Computed values

r²SCAN predicts that Cu2Sb-type MnAlGe (P4/nmm) has a net magnetic moment of 0.80 μB per atom. Experimentally, MnAlGe (P4/nmm) has a saturation moment per atom of 0.567 μB (Cu2Sb type, spontaneous moment).